Computed values

* O interstitial near the amorphous ZrO<sub>2</sub>/amorphous Al<sub>2</sub>O<sub>3</sub> interface, in Al<sub>2</sub>O<sub>3</sub> (amorphous), d = 1.5 Å from interface 1, bonded neighbours 1 Al + 3 Zr and 3 Al + 1 Zr in charge states +2 and -2, respectively: HSE06 hybrid DFT (remark: one site in one model; a metastable level; not converged with the cell's size; this method missed its lab check) (0/-1) charge transition level above the VBM of amorphous ZrO<sub>2</sub> 2.42 eV, trap level (0/-1) below E<sub>C</sub> of a-ZrO<sub>2</sub> 2.64 eV, (0/-1) charge transition level above the VBM of amorphous Al<sub>2</sub>O<sub>3</sub> 2.42 eV, trap level (0/-1) below E<sub>C</sub> of a-Al<sub>2</sub>O<sub>3</sub> 3.02 eV